Relaxed structures from a DFT study of the etch step *Ru + *OH + HF(g) → *Ru-F + H2O(g) (HF turning OH into H2O; once the site has reacted with 1 HF) on bare RuO2(110)

They can include metastable forms and reference structures, such as a clean host or a free molecule. Learned potentials proposed many of the starting structures, and made any amorphous part.

A slab (FHO72Ru36, net moment 9.2 μB), relaxed in r2SCAN+rVV10 with the first 36 atoms held:
110
Lattice="11.253 0 0 -4.1649 10.4539 0 0 0 25" pbc="T T F"
O 0 0 6
O 8.683 1.742 6
O 6.114 3.484 6
O 3.544 5.227 6
O 0.975 6.969 6
O -1.594 8.711 6
O 2.367 0.725 7.229
Ru 4.341 0.871 7.229
Ru 9.967 0.871 7.229
O 6.316 1.017 7.229
O -0.202 2.467 7.229
Ru 1.772 2.613 7.229
Ru 7.398 2.613 7.229
O 3.746 2.759 7.229
O 8.481 4.21 7.229
Ru -0.797 4.356 7.229
Ru 4.829 4.356 7.229
O 1.177 4.501 7.229
O 5.911 5.952 7.229
Ru 2.26 6.098 7.229
Ru 7.886 6.098 7.229
O -1.392 6.244 7.229
O 3.342 7.694 7.229
Ru -0.31 7.84 7.229
Ru 5.316 7.84 7.229
O 7.29 7.986 7.229
O 0.773 9.436 7.229
Ru -2.879 9.582 7.229
Ru 2.747 9.582 7.229
O 4.721 9.728 7.229
O 0 0 8.457
O 8.683 1.742 8.457
O 6.114 3.484 8.457
O 3.544 5.227 8.457
O 0.975 6.969 8.457
O -1.594 8.711 8.457
O 4.337 0.863 9.104
O 1.771 2.605 9.104
O -0.801 4.355 9.101
O 7.886 6.098 9.103
O 5.317 7.837 9.101
O 2.74 9.579 9.104
Ru 5.61 0.004 10.337
Ru 3.067 1.728 10.337
Ru 0.485 3.483 10.322
Ru -2.083 5.226 10.329
Ru 6.601 6.968 10.329
Ru 4.031 8.708 10.322
O 1.973 0.141 10.392
O 6.702 1.594 10.368
Ru 8.676 1.741 10.412
O -0.601 1.887 10.383
O 4.14 3.331 10.368
Ru 6.112 3.481 10.413
O 8.085 3.63 10.378
O 1.571 5.076 10.372
Ru 3.546 5.22 10.412
O 5.52 5.37 10.378
O -0.999 6.818 10.382
Ru 0.976 6.964 10.414
O 2.951 7.109 10.383
O 7.679 8.564 10.381
Ru -1.598 8.707 10.427
O 0.376 8.854 10.393
O 5.109 10.307 10.372
Ru 7.083 10.452 10.413
O 4.352 0.886 11.61
O 1.771 2.615 11.553
O -0.798 4.357 11.571
O 7.885 6.097 11.571
O 5.317 7.84 11.571
O 2.749 9.582 11.553
O 8.655 1.74 12.335
O 6.105 3.471 12.338
O 3.553 5.199 12.335
O 0.987 6.933 12.346
O -1.615 8.682 12.345
O 7.051 10.452 12.345
Ru 1.762 2.596 13.398
Ru -0.804 4.349 13.426
Ru 7.879 6.088 13.423
Ru 5.312 7.831 13.426
Ru 2.734 9.566 13.398
O 2.337 0.72 13.522
Ru 4.323 0.844 13.536
O 0.779 9.406 13.521
O 6.297 0.974 13.617
O -0.203 2.481 13.599
O 3.714 2.726 13.617
O 8.485 4.224 13.619
O 1.166 4.461 13.624
O 5.923 5.961 13.619
O -1.408 6.229 13.624
O 3.355 7.698 13.599
Ru -0.284 7.809 13.595
O 7.283 7.966 13.624
Ru -2.918 9.595 13.595
O 4.688 9.703 13.623
Ru 9.931 0.879 13.672
Ru 7.379 2.599 13.67
Ru 4.823 4.332 13.67
Ru 2.281 6.066 13.672
O 11.208 0.026 14.744
O 1.015 6.936 14.743
O 8.661 1.757 14.8
O 6.105 3.471 14.791
O 3.567 5.212 14.801
O -1.563 8.759 14.89
F 4.196 0.656 15.434
H -1.12 9.412 15.461

A slab (F2H2O72Ru36, net moment 9.2 μB), relaxed in r2SCAN+rVV10 with the first 36 atoms held:
112
Lattice="11.253 0 0 -4.1649 10.4539 0 0 0 25" pbc="T T F"
O 0 0 6
O 8.683 1.742 6
O 6.114 3.484 6
O 3.544 5.227 6
O 0.975 6.969 6
O -1.594 8.711 6
O 2.367 0.725 7.229
Ru 4.341 0.871 7.229
Ru 9.967 0.871 7.229
O 6.316 1.017 7.229
O -0.202 2.467 7.229
Ru 1.772 2.613 7.229
Ru 7.398 2.613 7.229
O 3.746 2.759 7.229
O 8.481 4.21 7.229
Ru -0.797 4.356 7.229
Ru 4.829 4.356 7.229
O 1.177 4.501 7.229
O 5.911 5.952 7.229
Ru 2.26 6.098 7.229
Ru 7.886 6.098 7.229
O -1.392 6.244 7.229
O 3.342 7.694 7.229
Ru -0.31 7.84 7.229
Ru 5.316 7.84 7.229
O 7.29 7.986 7.229
O 0.773 9.436 7.229
Ru -2.879 9.582 7.229
Ru 2.747 9.582 7.229
O 4.721 9.728 7.229
O 0 0 8.457
O 8.683 1.742 8.457
O 6.114 3.484 8.457
O 3.544 5.227 8.457
O 0.975 6.969 8.457
O -1.594 8.711 8.457
O 4.342 0.871 9.105
O 1.78 2.611 9.104
O -0.795 4.365 9.103
O 7.891 6.106 9.105
O 5.324 7.846 9.103
O 2.742 9.589 9.104
Ru 5.613 0.012 10.341
Ru 3.073 1.734 10.341
Ru 0.491 3.487 10.318
Ru -2.086 5.236 10.336
Ru 6.611 6.969 10.336
Ru 4.032 8.716 10.318
Ru 0.001 0.006 10.406
O 1.979 0.149 10.386
O 6.707 1.602 10.377
Ru 8.682 1.75 10.41
O -0.597 1.894 10.368
O 4.145 3.339 10.377
Ru 6.117 3.49 10.413
O 8.09 3.637 10.364
O 1.577 5.083 10.38
Ru 3.552 5.228 10.41
O 5.524 5.376 10.364
O -0.997 6.826 10.395
Ru 0.98 6.972 10.406
O 2.955 7.116 10.368
O 7.685 8.569 10.395
Ru -1.592 8.715 10.431
O 0.381 8.862 10.386
O 5.113 10.315 10.38
O 4.356 0.891 11.622
O 1.776 2.617 11.558
O -0.797 4.351 11.557
O 7.867 6.07 11.597
O 5.312 7.839 11.557
O 2.749 9.588 11.558
O -0.02 0.051 12.338
O 8.673 1.779 12.333
O 6.13 3.509 12.339
O 3.583 5.23 12.334
O 1.03 6.969 12.338
O -1.587 8.724 12.349
Ru 1.785 2.618 13.404
Ru -0.778 4.371 13.409
Ru 5.324 7.864 13.409
Ru 2.746 9.596 13.404
Ru 7.916 6.142 13.474
O -1.354 6.249 13.501
O 7.281 8.024 13.501
O 2.353 0.738 13.564
Ru 4.341 0.87 13.554
O 6.315 1.008 13.614
O -0.183 2.506 13.626
O 3.739 2.754 13.614
O 8.519 4.263 13.642
O 1.191 4.484 13.604
O 5.947 6.007 13.642
O 3.371 7.727 13.625
Ru -0.244 7.812 13.563
O 0.79 9.428 13.564
Ru -2.931 9.634 13.563
O 4.7 9.735 13.604
Ru 9.937 0.914 13.68
Ru 7.404 2.64 13.672
Ru 4.852 4.37 13.672
Ru 2.311 6.085 13.68
O 11.193 0.038 14.744
O 1.033 6.928 14.744
O 8.671 1.778 14.811
O 6.129 3.507 14.794
O 3.582 5.229 14.81
O -1.672 8.599 14.956
F 4.226 0.7 15.445
H -2.399 7.526 15.418
F 8.27 6.665 15.545
H -1.275 9.183 15.621

A slab (F2O71Ru36, net moment 9.2 μB), relaxed in r2SCAN+rVV10 with the first 36 atoms held:
109
Lattice="11.253 0 0 -4.1649 10.4539 0 0 0 25" pbc="T T F"
O 0 0 6
O 8.683 1.742 6
O 6.114 3.484 6
O 3.544 5.227 6
O 0.975 6.969 6
O -1.594 8.711 6
O 2.367 0.725 7.229
Ru 4.341 0.871 7.229
Ru 9.967 0.871 7.229
O 6.316 1.017 7.229
O -0.202 2.467 7.229
Ru 1.772 2.613 7.229
Ru 7.398 2.613 7.229
O 3.746 2.759 7.229
O 8.481 4.21 7.229
Ru -0.797 4.356 7.229
Ru 4.829 4.356 7.229
O 1.177 4.501 7.229
O 5.911 5.952 7.229
Ru 2.26 6.098 7.229
Ru 7.886 6.098 7.229
O -1.392 6.244 7.229
O 3.342 7.694 7.229
Ru -0.31 7.84 7.229
Ru 5.316 7.84 7.229
O 7.29 7.986 7.229
O 0.773 9.436 7.229
Ru -2.879 9.582 7.229
Ru 2.747 9.582 7.229
O 4.721 9.728 7.229
O 0 0 8.457
O 8.683 1.742 8.457
O 6.114 3.484 8.457
O 3.544 5.227 8.457
O 0.975 6.969 8.457
O -1.594 8.711 8.457
O 4.339 0.868 9.105
O 1.775 2.608 9.105
O -0.797 4.359 9.101
O 7.889 6.102 9.103
O 5.319 7.842 9.101
O 2.741 9.583 9.105
Ru 5.61 0.008 10.34
Ru 3.071 1.729 10.34
Ru 0.488 3.485 10.323
Ru -2.08 5.229 10.329
Ru 6.603 6.972 10.329
Ru 4.032 8.712 10.323
Ru -0.001 0.001 10.409
O 1.975 0.144 10.387
O 6.703 1.597 10.374
Ru 8.679 1.745 10.412
O -0.599 1.89 10.379
O 4.143 3.334 10.374
Ru 6.115 3.486 10.41
O 8.089 3.634 10.371
O 1.574 5.08 10.379
Ru 3.549 5.224 10.412
O 5.522 5.374 10.371
O -0.997 6.823 10.386
Ru 0.976 6.969 10.409
O 2.953 7.112 10.379
O 7.682 8.568 10.386
Ru -1.596 8.71 10.427
O 0.378 8.857 10.387
O 5.112 10.311 10.379
O 4.342 0.87 11.618
O 1.771 2.612 11.556
O -0.795 4.357 11.569
O 7.887 6.099 11.569
O 5.317 7.843 11.569
O 2.746 9.581 11.556
O 11.231 0.011 12.349
O 8.666 1.759 12.334
O 6.12 3.493 12.334
O 3.566 5.216 12.335
O 0.993 6.953 12.349
O -1.6 8.705 12.347
Ru 1.775 2.607 13.401
Ru -0.792 4.359 13.424
Ru 7.889 6.103 13.422
Ru 5.318 7.847 13.424
Ru 2.739 9.582 13.401
O 2.346 0.729 13.562
Ru 4.335 0.861 13.561
O 6.312 0.992 13.591
O -0.192 2.493 13.614
O 3.725 2.746 13.591
O 8.497 4.24 13.626
O 1.179 4.471 13.61
O 5.934 5.978 13.626
O -1.395 6.241 13.595
O 3.361 7.713 13.613
Ru -0.265 7.812 13.574
O 7.289 7.982 13.595
O 0.784 9.418 13.562
Ru -2.923 9.614 13.574
O 4.692 9.719 13.61
Ru 9.934 0.895 13.679
Ru 7.388 2.617 13.666
Ru 4.836 4.347 13.666
Ru 2.295 6.075 13.679
O 11.193 0.025 14.742
O 1.02 6.923 14.743
O 8.663 1.767 14.801
O 6.116 3.488 14.79
O 3.575 5.216 14.8
F -1.604 8.698 14.871
F 4.319 0.838 15.431

A slab (F2O71Ru36, net moment 9.5 μB), relaxed in r2SCAN+rVV10 with the first 36 atoms held:
109
Lattice="11.253 0 0 -4.1649 10.4539 0 0 0 25" pbc="T T F"
O 0 0 6
O 8.683 1.742 6
O 6.114 3.484 6
O 3.544 5.227 6
O 0.975 6.969 6
O -1.594 8.711 6
O 2.367 0.725 7.229
Ru 4.341 0.871 7.229
Ru 9.967 0.871 7.229
O 6.316 1.017 7.229
O -0.202 2.467 7.229
Ru 1.772 2.613 7.229
Ru 7.398 2.613 7.229
O 3.746 2.759 7.229
O 8.481 4.21 7.229
Ru -0.797 4.356 7.229
Ru 4.829 4.356 7.229
O 1.177 4.501 7.229
O 5.911 5.952 7.229
Ru 2.26 6.098 7.229
Ru 7.886 6.098 7.229
O -1.392 6.244 7.229
O 3.342 7.694 7.229
Ru -0.31 7.84 7.229
Ru 5.316 7.84 7.229
O 7.29 7.986 7.229
O 0.773 9.436 7.229
Ru -2.879 9.582 7.229
Ru 2.747 9.582 7.229
O 4.721 9.728 7.229
O 0 0 8.457
O 8.683 1.742 8.457
O 6.114 3.484 8.457
O 3.544 5.227 8.457
O 0.975 6.969 8.457
O -1.594 8.711 8.457
O 4.34 0.868 9.106
O 1.775 2.605 9.105
O -0.8 4.364 9.105
O 7.888 6.101 9.106
O 5.325 7.84 9.105
O 2.738 9.582 9.105
Ru 5.61 0.008 10.343
Ru 3.07 1.73 10.343
Ru 0.487 3.484 10.32
Ru 9.157 5.239 10.343
Ru 6.617 6.961 10.343
Ru 4.032 8.711 10.32
O 1.98 0.141 10.391
O 6.703 1.596 10.37
Ru 8.682 1.743 10.405
O -0.601 1.892 10.373
O 4.141 3.333 10.37
Ru 6.114 3.484 10.408
O 8.086 3.636 10.369
O 1.576 5.077 10.373
Ru 3.546 5.226 10.406
O 5.524 5.373 10.37
O -1.005 6.827 10.391
Ru 0.969 6.973 10.402
O 2.955 7.111 10.373
O 7.69 8.562 10.391
Ru -1.595 8.711 10.433
O 0.374 8.861 10.391
O 5.108 10.312 10.373
Ru -4.159 10.45 10.402
O 4.345 0.875 11.623
O 1.769 2.608 11.562
O -0.794 4.361 11.562
O 7.883 6.094 11.623
O 5.32 7.845 11.562
O 2.743 9.578 11.562
O 11.212 0.027 12.315
O 8.659 1.759 12.327
O 6.114 3.484 12.329
O 3.569 5.21 12.327
O 1.015 6.941 12.315
O -1.595 8.711 12.364
Ru 1.771 2.607 13.411
Ru -0.796 4.362 13.41
Ru 5.322 7.844 13.411
Ru 2.741 9.579 13.41
Ru -0.237 7.791 13.549
Ru -2.953 9.632 13.548
O 2.342 0.723 13.581
Ru 4.334 0.859 13.563
O 6.305 0.99 13.603
O -0.202 2.497 13.612
O 3.725 2.739 13.603
O 8.502 4.23 13.604
O 1.176 4.472 13.611
O 5.923 5.979 13.603
Ru 7.894 6.11 13.563
O -1.367 6.246 13.582
O 3.369 7.706 13.611
O 7.283 8.011 13.582
O 0.78 9.412 13.582
O 4.694 9.717 13.612
Ru 9.917 0.906 13.683
Ru 7.388 2.621 13.658
Ru 4.841 4.348 13.657
Ru 2.31 6.063 13.682
O 11.182 0.048 14.739
O 1.047 6.92 14.741
O 8.66 1.758 14.804
O 6.114 3.484 14.778
O 3.568 5.211 14.802
F 4.282 0.782 15.437
F 7.946 6.186 15.437
